Computed values

Calculations on Cu2HgSiO4 (Pmn21) with SevenNet-l3i5 (machine-learned potential) yield a volume of 12.6 Å³ per atom.
With PBEsol, we obtain for SrPb2 (P21/m) a volume of 34.0 Å³ per atom.